Calculated properties

PbSb2O6-type SrSb2O6 in P-31m by PBE => volumetric mass density 5.23 g/cm^3, decomposition energy (negative if stable) -131 meV atom⁻¹, cohesive energy per atom 4.72 eV per atom
SrCrF6 in C2/m by r²SCAN+U => volumetric mass density 4.21 g/cm^3, decomposition energy (negative if stable) -62 meV atom⁻¹
Ba3P14 in C2 by HSE06 => theoretical Eg^dir 2.13 eV
Na6MgSeS3 in Pmn21, no. 31 by r2SCAN => volume 23.9 Å^3/atom
Li3Mg8Si4 in Pm-3m by r2SCAN => net magnetic moment μ 0.00 Bohr magnetons per atom
GdTa2Ge in Cmcm, no. 63 by r2SCAN => net magnetic moment μ 1.93 Bohr magnetons per atom
Li2CaBeN2 in P-421m, no. 113 by r2SCAN => volumetric mass density 2.08 g/cm^3, cohesive energy per atom 3.95 eV per atom
VMnRh2 in Fm-3m, no. 225 by r2SCAN => net magnetic moment μ 1.46 Bohr magnetons per atom
Lu5Tl3 in P63/mcm, no. 193 by r2SCAN => net magnetic moment μ 0.00 Bohr magnetons per atom
LaBCO in Pmmm, no. 47 by r2SCAN => theoretical energy band gap 0.00 eV
BaMn(BO3)2 in R-3 by r2SCAN => theoretical energy band gap 2.43 eV
thallium(III) oxide fluoride in P4/nmm, no. 129 by HSE06 => theoretical energy band gap 0.00 eV
full-Heusler Rh2MnSi by r2SCAN => largest atomic magnetic moment 3.82 Bohr magnetons, saturation magnetization 1.11 T, magnitude of the spin polarization at the Fermi level 85 %, energetic preference for ferromagnetism over the lowest-lying alternative ordering 32 meV per magnetic atom
MgZr3Os2 in P4/mmm, no. 123 by r2SCAN => volumetric mass density 10.03 g/cm^3, decomposition energy (negative if stable) 35 meV atom⁻¹, cohesive energy per atom 6.22 eV per atom, electronic density of states at the Fermi level N(EF) 0.21 per eV per atom
NbVO4 in I41md, no. 109 by r²SCAN+rVV10 => volume 10.9 Å^3/atom
orthorhombic potassium borofluoride by HSE06 => theoretical Eg^dir 10.87 eV
HfNiSi in P-62m, no. 189 by r2SCAN => theoretical energy band gap 0.00 eV
Ba2HfReO6 in Pmma by r2SCAN => largest atomic magnetic moment 1.28 Bohr magnetons, saturation magnetization 0.00 T, energetic preference for ferromagnetism over the lowest-lying alternative ordering -274 meV per magnetic atom
VSBr in Pmmn, no. 59 by r2SCAN => volume 23.7 Å^3/atom
Mg8Mn2Ge5 in I4/m by r²SCAN+rVV10 => volumetric mass density 3.58 g/cm^3, decomposition energy (negative if stable) 45 meV atom⁻¹, cohesive energy per atom 3.07 eV per atom
KBS3 in P21/c, no. 14 by r2SCAN => shear modulus μ 12 GPa, E 31 GPa
NaCo3O6 in Cm, no. 8 by r²SCAN+rVV10 => volumetric mass density 4.42 g/cm^3, decomposition energy (negative if stable) 22 meV atom⁻¹, cohesive energy per atom 4.69 eV per atom
RbIF8 in Amm2, no. 38 by LDA => net magnetic moment μ 0.00 Bohr magnetons per atom
mercury(II) selenide in R-3, no. 148 by r2SCAN => net magnetic moment μ 0.00 Bohr magnetons per atom